Calculated properties

r²SCAN+rVV10 run on t-HfO2 (101) slab in vacuum (P42/nmc, 5 cation layers), indexed on a 3.6 × 3.6 × 5.2 Å cell, with 3 H2O taken up on each face per 45 Å² cell (remark: not checked against measurements; it may have no barrier to the lower form; only metastable) finished: surface stress along the cell's 7.13 Å edge (positive if tensile) = 0.23 N/m, surface stress perpendicular to the cell's 7.13 Å edge (positive if tensile) = 2.47 N/m, magnitude of the shear surface stress along the cell's 7.13 Å edge = 0.93 N/m